DFT results

We ran r2SCAN on Si on Ga's site next to interstitial F in wurtzite GaN (P63mc) (charge 0, Cs symmetry, local vibrational mode: the 4th highest of 10 found about its light atoms, mostly of atoms other than the defect's Si and F) (remark: further local modes may be missing; may lie within the host's longitudinal optical band) and found that its KE(N)/KE(mode) for N at 1.83 Å from defect Si (higher ratio of 2 such atoms) is 0.38, its mode kinetic energy fraction on N at 1.83 Å from the defect Si atom (lower value of 2 such neighbors) is 0.33, its fractional contribution to the kinetic energy of the mode from one nitrogen atom located 2.33 Å from the defect fluorine is 0.05, its KE(defect Si)/KE(mode) is 0.04 and its KE(defect F)/KE(mode) is 0.04.